Nb6CuTe (Pm-3), (110) facet by r²SCAN → surface formation energy 1.86 J/m^2
Sr16Sn7WO32 (P2/m), (100) surface by r²SCAN → surface formation energy 0.91 J/m^2
Zr5Tl4C4 (P-3m1) by r²SCAN → mass density 9.09 g/cm^3, cohesive energy per atom 5.84 eV/atom, D(EF) 0.238 per eV per atom
Ca10AgO2(PO4)6 (P-3) by r²SCAN → largest atomic magnetic moment 0.24 μ_B, magnetisation μ0M 0.00 T, E(lowest non-FM order) − E(FM) -6 meV per magnetic atom
CuMn6O13 (P-1) by r2SCAN+U → E_f -1.69 eV/atom
YGeBO5 (C2/c) by r²SCAN → magnetic moment 0.00 μB per atom
Co2Th3N5 (Immm), (001) surface by r²SCAN → H2 adsorption energy ΔE_ads in the molecular state from r2SCAN -0.08 eV
KBa2AlO4 (Pnma) by r²SCAN → E_f -2.79 eV/atom
BeHfTe (P-3m1) by r2SCAN+rVV10 → mass density 8.51 g/cm^3, signed distance to the hull of all other phases (positive above) 197 meV atom⁻¹, cohesive energy per atom 4.82 eV/atom, D(EF) 0.58 per eV per atom
CeRu2P2 (I4/mmm) by r²SCAN → mean atomic volume 16.2 Å^3/atom
CoPdPt2 (P4/mmm), (221) surface by r²SCAN → work function Φ 4.96 eV
Ba3CaS4 (Cmmm) by r2SCAN+rVV10 → theoretical energy gap 2.41 eV
Ru2Ir2Si3P (P2_1/c), (100) facet by r²SCAN → work function Φ 5.30 eV
NaLa12Sn2VO24 (R3) by HSE → theoretical band gap including spin-orbit coupling 1.54 eV
orthorhombic antiperovskite Ba3SiO by r2SCAN+rVV10 → mass density 4.86 g/cm^3, signed distance to the hull of all other phases (positive above) 115 meV atom⁻¹, cohesive energy per atom 4.20 eV/atom
Sc5Zr2B13 (Pm), (21-3) surface by r²SCAN → surface formation energy 2.27 J/m^2
Sr4LaAsSe4 (P42/m) by r2SCAN+rVV10 → magnetic moment 0.00 μB per atom
Zr3C (P-3m1) by r2SCAN+rVV10 → mass density 6.28 g/cm^3, cohesive energy per atom 6.90 eV/atom, D(EF) 0.728 per eV per atom
antiperovskite Fe3InN, (110) facet by r²SCAN → work function Φ 4.24 eV
CuMg3AlTe5 (C222), (011) surface by r2SCAN+rVV10 → ionization potential 5.29 eV
Ni2TlP2 (I4/mmm) by r²SCAN → G 22 GPa, E 57 GPa
MgRe2N4 (P-3m1) by r²SCAN → G 60 GPa, E 156 GPa
Ba3Hf2O7 (I4/mmm) by an estimate of Ce³⁺'s light (r2SCAN+U ΔSCF and a learned potential's force constants, scaled to measurement) → est. Ce(III) 5d-to-4f transition energy in emission 3.34 eV
SrHPO4 (P-1) by HSE06 with spin-orbit coupling where it matters, over all directions → CBM effective mass 0.47 m_e
Cu11MnSiO4(PO4)3 (Pm) by r²SCAN → magnetic moment 0.00 μB per atom
wurtzite-derived Zn2SbN3 (Cmc21) by r2SCAN+rVV10 → mean atomic volume 12.8 Å^3/atom
Sm5Ag2Sb (I4/mcm), (213) facet by r2SCAN+rVV10 → surface formation energy 1.19 J/m^2
ScRu3Al2 (Cmmm), (100) surface by r²SCAN → N2 adsorption energy ΔE_ads in the molecular state from r2SCAN -1.53 eV
Hf7Pd35Te12 (Cmmm) by r²SCAN → mass density 10.10 g/cm^3, signed distance to the hull of all other phases (positive above) 5 meV atom⁻¹, cohesive energy per atom 4.64 eV/atom, D(EF) 0.36 per eV per atom
Dy3NiPd (C2/m) by r²SCAN → G 27 GPa, E 70 GPa
La4CrHfRu2O12 (P2_1/c) by r²SCAN → mean atomic volume 12.8 Å^3/atom
ordered Ga0.75Al0.25Sb (P-43m) by HSE06 with spin-orbit coupling → offset of the lowest direct bandgap above the fundamental bandgap (HSE06 hybrid functional with spin–orbit interaction) 0.04 eV, Eg(HSE06) − Eg(HSE06+SOC) 0.24 eV